GeSnSi$_{2}$O$_{8}$ (Pmmm)
functional: rigid-ion Morse (force field)
incompressibility: 278 GPa

BiSbSeTe$_{2}$ (C2/m)
functional: PET-OMAD-S+D3(BJ) (machine-learned potential)
mean atomic volume: 29 Å3/atom

MgCdSi$_{2}$As$_{4}$ (I$\bar{4}$), substitutional tellurium impurity at the arsenic site, 1 in 20
functional: PET-MAD-S 1.6 (machine-learned potential)
ΔE$_{sub}$: 0.4 eV

CdSe (cadmium(II) selenide), film, in (10$\bar{1}$0) orientation,, about 11 Å thick
functional: HSE03
calculated smallest direct gap: 1.932 eV

Nb$_{2}$CN (P3m1), (11$\bar{2}$0) surface plane, 8.1 Å film
functional: PW91
electronic density of states near the Fermi level (within about 0.2 eV): 0.541 states/eV per atom

ordered Ge$_{1.5}$Si$_{1.5}$N$_{4}$ (R3), neutral vacancy on the germanium sublattice, 28-atom cell, from the pure elements
functional: GGA-PBEsol
ΔE$_{f}$: 8.5 eV

MnFePdNi (P4mm)
functional: PW91
electronic density of states near the Fermi level (within about 0.2 eV): 0.647 states/eV per atom
⟨v$_{F}$⟩: 3.778 10⁵ m/s
spin polarization around the Fermi energy: -53.16 %
maximum local spin moment: 3.665 μB

TiSiC$_{2}$ (P6$_{3}$mc), substitutional niobium impurity at the titanium site, 1 in 8
functional: SCAN
remark: doubtful: it includes the strain energy of another functional's geometry
ΔE$_{sub}$: 1.1 eV

HfGeTe$_{4}$ (Cmc2$_{1}$), (110) surface plane, 7.7 Å film
functional: GGA-PBE
CBM depth below vacuum: 4.3 eV

Sc$_{6}$Ga$_{2}$BAl$_{3}$N$_{12}$ (P31m)
functional: GGA-PBEsol
alloy formation enthalpy from the P3m1 parent compounds Sc$_{2}$GaAlN$_{4}$ and Sc$_{2}$BAlN$_{4}$: -20.32 meV per atom

NiAgCu$_{2}$ (I$\bar{4}$m2), (100) surface plane, 3.7 Å film
functional: GGA-PBEsol
work function Φ: 4.7 eV

ordered Si$_{0.5}$Ge$_{0.5}$O$_{2}$ (P1)
functional: GGA-PBEsol
ΔE$_{f}$: -2.2 eV/atom

Ag$_{2}$TaNbO$_{6}$ (R$\bar{3}$), (11$\bar{2}$0) surface plane, 5.5 Å film
functional: GGA-PBEsol
E$_{surf}$: 0.7 J/m2

LuRuS2 (R-3m), (11-20) surface, 3.9 Å film
functional: GGA-PBE
work function Φ: 4.0 eV

WMoC (R3m), (11$\bar{2}$0) surface plane, 4.5 Å film
functional: optB88-vdW
electronic density of states near the Fermi level (within about 0.2 eV): 0.999 states/eV per atom

ordered NiGe$_{0.5}$Si$_{0.5}$ (P2$_{1}$), (100) surface plane, 4.7 Å film
functional: GGA-PBE
average nearest-neighbor distance ⟨d$_{NN}$⟩: 2.356 Å
z$_{max}$ − z$_{min}$ of the slab's atomic positions: 3.273 Å
shortest interatomic distance: 2.289 Å

InGa$_{3}$P$_{2}$As$_{2}$ (Fmm2)
functional: GGA-PBE
polycrystalline transverse sound velocity: 2.911 km s⁻¹
Debye temperature from elastic constants: 335.3 K

BeTiB (P$\bar{6}$m2)
functional: GGA-PBEsol
electronic density of states near the Fermi level (within about 0.2 eV): 0.401 states/eV per atom
⟨v$_{F}$⟩: 4.803 10⁵ m/s

rutile titania, (110) surface plane, 13.0 Å film
functional: SevenNet-l3i5 (machine-learned potential)
E$_{surf}$: 0.4 J/m2
measured: TiO2 (rutile, P42/mnm): mean surface energy = 2.2 J/m² (anhydrous surface)

Mg$_{2}$ZnO$_{3}$ (Immm)
functional: GGA-PBEsol
mean atomic volume: 9 Å3/atom

Cd$_{3}$Hg$_{3}$S$_{5}$Se (P3m1), substitutional aluminum impurity at the mercury site (site 2 of 3), 1 in 9
functional: DFT-LDA
remark: doubtful: it includes the strain energy of another functional's geometry
ΔE$_{sub}$: -1.3 eV

HfSeTe (P3m1)
functional: PBE+D3(BJ)
a: 3.793 Å
unit-cell parameter c: 6.376 Å

TiMoS2Se2 (P-6m2), neutral Mo-on-Ti antisite, 24-atom cell, from the pure elements
functional: r2SCAN+D3(BJ)
ΔE$_{f}$: 1.9 eV

orthorhombic NiGe (Pnma), (001) surface, 8.5 Å film
functional: DFT-LDA
E$_{surf}$: 1.8 J/m2